Computed values

When Zr6CN5 (P-31m) is calculated with rSCAN, the volume is 12.2 Å³ per atom. When Mg2SeTe (I-42d) is calculated with WC, the volume is 29.6 Å³ per atom. When AgCNTe (Pnnm) is calculated with PET-OMat-S (machine-learned potential), the volume is 28.6 Å³ per atom. When Nb4C3N (P4/mmm) is calculated with DFT (r2SCAN), the volume is 11.1 Å³ per atom. We ran PET-OMat-S (machine-learned potential) on SnPb3SSe3 (R3m) and found that its volume is 28.7 Å³ per atom. When Ta3Li2 (I4/mmm) is calculated with r2SCAN+D3(BJ), the volume is 17.0 Å³ per atom. We ran rVV10 on W3MoSe8 (P-6m2) ((0001) in-plane biaxial strain of -2.4%) and found that its volume is 20.6 Å³ per atom. When Ca2Sn3Zn (P1) is calculated with hybrid DFT (HSE06), the volume is 26.5 Å³ per atom. When CdZn2S3 (Cc) (at a pressure of 8 GPa) is calculated with PET-OMat-S (machine-learned potential), the volume is 19.9 Å³ per atom. We ran EAM (force field) on Heusler TiCo2Al (Fm-3m) (+2% uniaxial strain along [110]) (remark: doubtful) and found that its volume is 13.9 Å³ per atom. When ZnSb2 (Pna21) is calculated with HSEsol+SOC, the volume is 30.4 Å³ per atom. When LaRu2Zn2C (P4/mmm) is calculated with hybrid DFT (HSE06), the volume is 15.7 Å³ per atom.